DFT results

[HSE06 ΔSCF on r²SCAN geometries] a-Ga2O3, O atom (of a hydroxyl; neighbours Ga at 1.78 Å (which has 4 O); H at 0.978 Å; 0.98 Å from the defect) at interstitial H (charge -1; as a hydroxyl; nearest metals Ga at 2.4 Å, Ga at 2.7 Å, Ga at 2.8 Å, Ga at 2.9 Å and Ga at 3.1 Å) (remark: a learned potential made the glass; metals trap two of the electrons, and in HSE06 such forms are almost never as stable as charge +1; without the cell's charged background, about 0.2 eV higher per unit of positive charge): O 1s XPS binding energy shift vs. the mean over O atoms in the defect-free film = -0.19 eV
[RPBE on rescaled rev-vdW-DF2 geometries] substitutional Ta at a lattice site 4.6 Å below the stepped Ir(211) surface (remark: the same calculation in rev-vdW-DF2 missed its lab check on pure metals): substitution energy of Ta for Ir relative to bulk Ta and bulk Ir = -1.96 eV
[r²SCAN] RuAl in Pm-3m, no. 221, B trapped at a vacancy of Ru, B next to 7 Ru and 1 Al, one Al atom moved from its own site to a site of Ru: closest B-Ru contact = 2.17 Å, closest B-Al contact = 2.82 Å, distance from B to the nearest ideal Al lattice site (vacant) = 0.36 Å
[HSE06-D3(BJ)//r²SCAN+rVV10] amorphous InGaZnO4 with 6.9 OH per nm², etch step *Ga + *OH + HBr(g) → *Ga-Br + H2O(g) (HBr turning OH into H2O, with its Br going to Ga), 1.16 nm² cell (remark: not checked against measurements; one patch of a glass that a learned potential made; the surface is metastable, as it has a lower form): E_ads before reaction (negative = bound) = -0.50 eV, energy of reaction between the separated reactants and the separated products = -1.04 eV, reaction energy with products still adsorbed, relative to the separated reactants = -1.71 eV, E_des(product) = 0.67 eV
[one-shot HSE06 on r²SCAN+rVV10 orbitals and geometries] a free-standing (100) film of 3 cation layers cut from anatase (I41/amd) TiO2, bare (remark: not checked against measurements; it may have no barrier to the lower form; one-shot gaps come out too wide in this compound; only metastable; the k-mesh can miss a band edge): Eea relative to the bulk conduction-band edge (mean of both sides) = 3.70 eV
[r²SCAN on r²SCAN+rVV10 geometries] bare, unpassivated (110) NiAl, Br atom (in Br3Si; bonded to Si, and to Al of the surface) of reacted SiBr4 (split into Br3Si (on Al and Ni) and Br (on Al and Ni)), coverage 1.08 per nm² (remark: other products may be lower): ground-state q_Bader(Br) = -0.69 e, Bader charge on Br in the core-hole state, including the charge of the hole = -0.07 e, number of electrons gained by the adsorbate on core-hole formation from Bader analysis, which overestimates the charge transfer = 0.64
[r²SCAN+rVV10] clean Cu(111) surface, reaction Si2Cl6 → Si2Cl5* + Cl* at a full inhibitor layer of butanethiol (bound by BuSH → C4H9S* + ½ H2; 6.1 per nm²), less one molecule per cell,, 1.48 nm² cell (remark: the inhibitors move aside, over an unknown barrier): shorter of the two Si-Cl distances involved in the reaction at the transition state = 2.06 Å, max of the two reacting Si-Cl distances at the TS = 2.22 Å, reacting Si···Cu separation at the transition state = 2.71 Å, reacting Cl···Cu separation at the transition state = 3.05 Å
[r²SCAN + Landauer transport] Σ9 (552)/(-1-12)[1-10] asymmetric tilt grain boundary in CsCl-type IrAl (remark: this method missed its lab check on pure metals' clean boundaries; may not be converged): specific resistance = 11.5 fΩ m², mean probability of electron backscattering into the (552) grain for incidence from that grain = 78.2 %, mean probability of electron backscattering into the (-1-12) grain for incidence from that grain = 78.1 %, Landauer conductance per unit cross-sectional area = 0.06771 ×10¹⁵ S/m²
[RPBE//r²SCAN+rVV10] (0001)-oriented β-Si3N4 covered by NH2 and NH species at respective areal densities of 6.0 and 6.0 per nm², etch step (*N)2(*NH)SiCl + H2O(g) → (*N)2SiCl(OH)···*NH2 (H2O adding across the Si-N back bond (to *NH)), 1.50 nm² cell (remark: r2SCAN+rVV10 missed its lab check on barriers): barrier height ΔE‡ above the adsorbed pre-reaction complex = 2.17 eV, ΔE‡ measured from the separated reactants = 2.06 eV
[r²SCAN+rVV10//rev-vdW-DF2] Ru(C2H4)Cl(CO)3 adsorbed on Ru(0001) (remark: the same calculation in rev-vdW-DF2 missed its lab check; a ligand is bound by another atom than usual; some starts fell apart, so it may be short-lived): E_form (ref. Ru(s), CH4(g), H2O(g), HCl(g), H2(g)) = 3.82 eV
[unimolecular rate theory on ωB97M-V//PBE0-D3(BJ)] gaseous SiCl3F, 10 Pa in 100 Pa of N2 (remark: this method missed its lab check on main-group rates): log10 of the upper limit to the total single-step unimolecular decomposition rate in s⁻¹ at 100 °C = -49.0, log10 of the upper limit to the total single-step unimolecular decomposition rate in s⁻¹ at 200 °C = -35.3, log10 of the upper limit to the total single-step unimolecular decomposition rate in s⁻¹ at 300 °C = -26.5, log10 of the upper limit to the total single-step unimolecular decomposition rate in s⁻¹ at 400 °C = -20.4
[TASK on r²SCAN+rVV10 geometries] short-circuited Hf(0001)/HfO2(001)/Hf(0001) capacitor with a polar Pca2_1 film, 8 cation planes thick, hcp Hf strained to fit the film, abrupt single-domain model, polarization counted from cubic fluorite (remark: the same calculation in r2SCAN+rVV10 missed its lab check; the electrode is strained by up to 5.6%; includes any change in the interface's bonding): electron barrier with polarization pointing away from the electrode minus that with it pointing toward the electrode = -0.45 eV
[HSE06 on r²SCAN geometries] amorphous In-Ga-Zn oxide (In:Ga:Zn = 3:1:2), O atom (bonded to 1 Ga and 2 Zn; 3.90 Å from the defect) at interstitial H (charge -1; as a hydroxyl; nearest metals Zn at 2.2 Å, In at 2.4 Å, In at 2.6 Å, In at 2.7 Å and Ga at 3.0 Å) (remark: such values missed their lab check; a learned potential made the glass; metals trap two of the electrons, and in HSE06 such forms are almost never as stable as charge +1): ¹⁷O C_Q = 4.08 MHz
[ωB97M-V//PBE0-D3(BJ)] the gas-phase reaction In(acac)3 + HF → InF(acac)2 + Hacac, acac: acetylacetonato (remark: not checked against measurements): enthalpy of reaction at 298 K = 39.5 kJ/mol, Gibbs energy change on reaction at 298 K and 1 bar = 19 kJ/mol, Gibbs energy change on reaction at 500 K and 1 bar = 5 kJ/mol, Gibbs energy change on reaction at 700 K and 1 bar = -9 kJ/mol
[HSE06] 4H-SiC, Pt_Si, on the hexagonal site of Si, net spin 3 μB at charge -1 and 2 μB at charge -2: ΔQ in the one-dimensional configuration coordinate diagram (-1/-2) = 0.77 amu^½ Å, peak atomic displacement for the -1/-2 charge-state pair = 0.08 Å
[r²SCAN] amorphous In-Ga oxide (In:Ga = 1:1), O atom (bonded to 2 In and 1 Ga; 2.78 Å from the defect) at an O vacancy holding one H (charge -1; as H on metal; the missing O was bonded to 2 In and 1 Ga; nearest metals Ga at 1.7 Å, In at 2.3 Å, In at 2.4 Å, Ga at 3.1 Å and In at 3.2 Å) (remark: not checked against measurements; a learned potential made the glass; metals trap two of the electrons, and in HSE06 such forms are almost never as stable as charge +1; without the cell's charged background, about 0.2 eV higher per unit of positive charge; with the core hole its sign may differ): O 1s XPS binding energy shift (initial-state approximation) referenced to the mean of all O sites in the defect-free film = -0.13 eV, defect-induced initial-state shift in the O 1s binding energy of the same atom = 0.16 eV